Simulation summary

Formula & Space group & Case & Method & Remark & Result \\
\hline
two-layer heterostack of H-WSTe atop WSe2 with an AbA CbC stacking sequence and Te below and S above the upper layer's W plane & - & stacking notation starts at the bottom, capitals mark anions, common in-plane lattice imposed on the layers & r2SCAN+rVV10 & not checked against measurements & Γ-point valence band edge referenced to the upper vacuum level -5.956 eV; layer 1 character of the valence-band maximum (bottom layer = 1) 2 %; layer 2 character of the valence-band maximum (bottom layer = 1) 98 %; K-valley conduction band edge E_c relative to the vacuum level on the upper side -5.137 eV; layer-resolved CBM weight (layer 1, numbered bottom to top) 100 %; layer-resolved CBM weight (layer 2, numbered bottom to top) 0.00 % \\
clean Si(001) 2×1 & - & neutral Bi atom on Si's site, slab model with a 2.36 nm² lateral cell & r2SCAN+rVV10 & - & mean Bi-host bond distance (Bi in the 6th atomic layer) 2.62 Å; mean length of the Bi atom's bonds to the host (in the ninth atomic layer) 2.62 Å \\
regular As-As bond near the Al2O3/As-terminated In0.5Ga0.5As(001) interface & - & 1.2 Å into the In0.5Ga0.5As from interface 1, the upper As-terminated (001) face of In0.5Ga0.5As against Al2O3, at a site bonded to 1 As + 1 Ga + 1 In & HSE06 & one site in one model; one charge is only metastable; this method missed its lab check & (+2/+1) charge transition level above the VBM of In0.5Ga0.5As -0.19 eV; thermodynamic transition level (+2/+1), energy below the conduction band edge of In0.5Ga0.5As 0.71 eV; (+2/+1) charge transition level above the VBM of amorphous Al2O3 3.88 eV; E_c − E(+2/+1), amorphous Al2O3 1.56 eV; (+1/0) charge transition level above the VBM of In0.5Ga0.5As -0.18 eV; thermodynamic transition level (+1/0), energy below the conduction band edge of In0.5Ga0.5As 0.70 eV \\
Mo_Ir in the outermost atomic layer of Ir(100) & - & - & rev-vdW-DF2 & the real surface reconstructs, unlike this one & Δz of Mo from the topmost clean-surface atoms (positive outward) 0.04 Å; shift of Mo from its lattice site 0.04 Å; closest molybdenum–iridium contact distance 2.64 Å; q_Bader(Mo) 0.94 e; largest host-lattice atomic displacement u_max 0.05 Å \\
Au4KSn2 & I-4c2 & after r2SCAN structural relaxation & LAK & - & areal ballistic conductance for transport normal to the (001) plane 0.486 ×10¹⁵ S/m²; areal ballistic conductance for transport normal to the (100) plane 0.336 ×10¹⁵ S/m²; areal ballistic conductance for transport normal to the (110) plane 0.341 ×10¹⁵ S/m²; areal ballistic conductance for transport normal to the (101) plane 0.442 ×10¹⁵ S/m²; areal ballistic conductance for transport normal to the (111) plane 0.419 ×10¹⁵ S/m² \\
MoO2Cl2 adsorbed on hydroxylated bixbyite Y2O3(111), with 3.1 bridging OH per nm² & - & coverage 0.52 per nm², reacted: split into MoO2Cl (on O and Y) and Cl (on Y), 1 Mo-Cl bond opened & r2SCAN+rVV10 & not checked against measurements; other products may be lower & reaction energy for chemisorption from the gas, with reaction at the surface (negative = exothermic) -3.39 eV \\
SrF2(111) & - & ligand transfer F* + Al(CH3)3 → CH3* + AlF(CH3)2, which hands CH3 to a top Sr atom (originally bonded to 7 F), periodic surface cell, 1.29 nm² in area & r2SCAN+rVV10 & this method missed its lab check on barriers; no saddle was found; the ligand ends on another atom & E(TS) − E(adsorbed state) 2.86 eV \\
a-InZnO (In:Zn = 1:2) & - & In atom (neighbours O at 2.08, 2.12, 2.16, 2.17 and 2.22 Å; nearest metal In at 3.13 Å; 6.92 Å from the defect) at an O vacancy (charge +1; the missing O was bonded to 2 In and 2 Zn; nearest metals Zn at 2.1 Å, Zn at 2.2 Å, In at 2.3 Å, In at 2.6 Å and Zn at 3.3 Å) & HSE06 on r2SCAN geometries & a learned potential made the glass; it may ionize in a larger cell; this form is never the stable one in HSE06 & local s spin magnetization inside the PAW sphere 0.006 electrons; p component of the local spin magnetization in the PAW sphere 0.003 electrons; d-orbital spin population in the atom's PAW sphere 0.001 electrons \\
bare siloxane-terminated α-quartz SiO2(0001) & - & reaction H2O → OH* + H* (dissociative adsorption), simulation box cross-sectional area: 1.44 nm2 & HSE06-D3(BJ)//r2SCAN+rVV10 & one edge is a state of the slab's back & calculated band gap of the thin slab before the reaction step (surface states included) 7.71 eV; highest occupied level of the slab relative to the vacuum level before the reaction -9.71 eV; vacuum-referenced LUMO level of the slab prior to the reaction -2.00 eV \\
calcium fluoride & Fm-3m & (311) slab, fluorite-type structure, 16.4 Å slab, relaxed in the 1×1 cell, a corrugated cut whose sides interlock by 0.82 Å, with F outermost on both sides & r2SCAN & may be a surface state & ionization potential (IP) of the highest occupied state 8.65 eV \\
interstitial F in amorphous InGaZnO4 (cooled at 3 K/ps) & - & mean over sites, Fermi level at the conduction band minimum, against ½F2 & HISS & a learned potential made the glass; not checked against measurements & energy required to form the defect in charge state -1 -3.64 eV \\
Pca21-phase HfO2 in which Ce fills adjacent cation planes normal to b in turn, on 12.5% of the cation sites & - & cell and ions relaxed to zero stress, Hf28Ce4O64 cell, single-domain state, 1 along the long axis, 3 along P measured from the fluorite phase & r2SCAN & not checked against measurements & piezoelectric constant e33 -1.61 C m⁻²; piezoelectric constant e31 -1.82 C m⁻²; piezoelectric constant e32 -1.35 C m⁻²; piezoelectric constant e15 -0.24 C m⁻²; piezoelectric constant e24 0.63 C m⁻² \\
amorphous HfO2 with 6.7 OH per nm² & - & dimethylbis(methylcyclopentadienyl)hafnium adsorbed on a full inhibitor layer of butanethiol (bound by BuSH + OH* → C4H9S* + H2O; 3.3 per nm²), less one molecule per cell,, 1.19 nm² cell & transition-state theory on HSE06-D3(BJ)//r2SCAN+rVV10 & not checked against measurements; one patch of a glass that a learned potential made; with estimated vibrations & Arrhenius activation energy of molecular desorption at 250 °C 0.88 eV; common logarithm of k_des in s⁻¹ for the molecularly adsorbed species leaving intact at 150 °C 7.9; common logarithm of k_des in s⁻¹ for the molecularly adsorbed species leaving intact at 250 °C 9.9; common logarithm of k_des in s⁻¹ for the molecularly adsorbed species leaving intact at 350 °C 11.3 \\
4H-SiC(0001), with one OH on each top Si atom & - & band of the Si-O stretch of OH bonded to Si (mixed with the motion of the slab's own bonds; the lower in wavenumber of 2 such; 11 modes per cell), 1.0 nm² cell & r2SCAN+rVV10 & an idealized termination & harmonic freq. (intensity-weighted avg.) 854 cm-1; vibrational wavenumber in the harmonic approximation with hydrogen exchanged for deuterium 852 cm-1 \\
rutile TiO2 with 1 Sn for Ti in 8 formula units & - & (110) film at -2% biaxial strain, space group C2/m, the ideal rutile cell's axes a ≤ b & PBEsol on r2SCAN+rVV10 geometries & not checked against measurements & average oxygen Born charge along a -2.88 e; average O Born charge Z* parallel to b -2.88 e; site-averaged BEC of O along c -3.49 e \\
wurtzite cadmium sulfide & - & titanium-for-cadmium substitution & HSE06 & this method missed its lab check on levels & zero-phonon line for electron capture in charge state +2 1.44 eV; Franck–Condon shift for electron capture at charge +2 0.51 eV; average phonon energy ⟨ħω⟩ for electron trapping at a defect of charge +2 41 meV; HR factor S, lower limit (e⁻ capture, charge state +2) 12.4; classical barrier for nonradiative electron capture in the +2 charge state 0.43 eV; vertical emission energy for radiative electron capture by the +2 state 0.93 eV \\